Within HSE06-D3(BJ)//r2SCAN+rVV10, the reaction GeH4 → GeH3* + H* (opening one of the surface's Si-Si bonds) on hydrogen-terminated silicon (110) surface with one H atom on each topmost Si (1.25 nm² cell) (remark: not checked against measurements) is found to have a reaction energy from the separated reactants to the adsorbed products of 0.56 eV.
the reactant adduct in the vapor-phase protolysis step IrCl(CO)3 + N2H4 → Ir(NH2NH)(CO)3 + HCl (singlet) was studied in r2SCAN-D4//ωB97X-D3(BJ) (remark: not checked against measurements), where its enthalpy minus the summed enthalpies of the isolated reactants, all at 298 K equals -41.4 kJ/mol.
Within r2SCAN+rVV10, a full inhibitor layer of 3-hexyne (bound by hexyne + H* → C6H11*) on amorphous TiO2 with 4.1 OH per nm² (1.46 nm² cell, 2.7 molecules per nm²) (remark: one patch of a glass that a learned potential made; sensitive to the site) is found to have a diameter of the largest gap after removing the most weakly bound molecule of 5.2 Å, a van der Waals surface coverage of 0.89, a maximum pinhole diameter of 1.6 Å and a mean h_top of the molecules, measured from the surface of 3.6 Å.
Within ωB97X-D3(BJ), gaseous IrH⁻ (doublet, anion of: iridium monohydride) is found to have a Hirshfeld atomic charge of Ir of -0.86 e, a Hirshfeld atomic charge of H of -0.14 e, a Hirshfeld spin density on Ir of 1.01 and a Hirshfeld spin density on H of -0.01.
a free-standing HfO2 slab (parent phase: polar orthorhombic Pca21, orientation: (010), cation layers: 6) (polar axis c, with 1 × (3 O replaced by 2 N) on each face per 26 Å² cell) was studied in r2SCAN+rVV10 (remark: the same calculation in HSE06 missed its lab check; the k-mesh can miss a band edge), where its depth of the bulk valence band maximum below the average of the two surface vacuum levels equals 7.56 eV.
the reaction SiI3CH3* → CH3* + SiI3* on Si-terminated C49-TiSi2(021) (axes a < c < b) was studied in rev-vdW-DF2 (remark: this method missed its lab check; a lower path, on which other bonds change too, may exist; only an estimate, as no saddle converged), where its ETS − EIS, with the adsorbed reactant as initial state equals 0.58 eV and its ETS relative to the gas-phase reactant equals -0.02 eV.
Within TASK on r2SCAN geometries, heavily silicon-doped GaN (P63mc, 2.78% of the gallium replaced, 1.2×10²¹ dopant atoms/cm³) (periodic array of neutral dopants, at the undoped r2SCAN lattice, no spin-orbit coupling) (remark: not checked against measurements) is found to have a number of conduction-band electrons per donor of 1.
Within LAK on r2SCAN geometries, an In atom (neighbours O at 2.10, 2.11, 2.13, 2.32 and 2.53 Å; nearest metal Zn at 3.10 Å; 2.11 Å from the defect) at an O vacancy (charge +1; the missing O was bonded to 1 In and 2 Zn; nearest metals Zn at 1.7 Å, Zn at 1.9 Å, In at 2.1 Å, Zn at 3.4 Å and Zn at 3.5 Å) in amorphous In-Zn oxide (In:Zn = 1:1) (remark: a learned potential made the glass; this form is never the stable one in HSE06) is found to have a s-orbital spin population in the atom's PAW sphere of 0.009 electrons, an α minus β p-electron population in the atom's PAW sphere of 0.021 electrons and a d contribution to the atomic spin moment inside the PAW sphere of 0.008 electrons.